[r²SCAN] C-doped Σ17(530)[001] symmetric tilt grain boundary in bcc Mo, 1.15 solute atoms per nm² (remark: this method missed its lab check): ΔE_seg of the lowest-energy segregation site vs. the most stable bulk Mo site (negative = favourable) = -2.28 eV